First-principles data

crystal	symmetry	system	theory	result
Y3PbC	Pm-3m	+1.6% biaxial strain in the (110) plane	HSE06 hybrid DFT	DOS within ~0.2 eV of EF 0.389 states/eV per atom
CuSc2AlO5	#156	-	rev-vdW-DF2	ΔHf -2.74 eV atom⁻¹
WAg2Co	#63	-	DFT (PBEsol)	mass density 12.84 g/cm3; mean nearest-neighbour (NN) spacing 2.509 Å; lattice constant a 5.124 Å; length of lattice vector b 10.73 Å; unit-cell parameter c 4.312 Å; average nearest-neighbor distance at the 12-coordinate Ag site 2.805 Å
Sr6Al2O	#225	in the unit cell of Sr6In2O	TM	DOS within ~0.2 eV of EF 1.232 states/eV per atom
InB4P3As2	R3m	-	HSE06 hybrid DFT	DOS within ~0.2 eV of EF 0.116 states/eV per atom
AlBN2	#11	-	rev-vdW-DF2	DOS within ~0.2 eV of EF 0.176 states/eV per atom
uranium monoarsenide	#194	atoms initially in the NiAs-type arrangement	DFT (PBEsol)	total energy with respect to the Pm-3m structure 71.85 meV per atom; Voigt-Reuss-Hill Poisson ratio ν_VRH 0.304; speed of sound (longitudinal, polycrystalline) 3.535 km s⁻¹; vt (polycrystal) 1.877 km s⁻¹; θD^el 218.2 K
CrVF6	R-3	-	B3PW91	net magnetic moment μ 0.62 Bohr magnetons per atom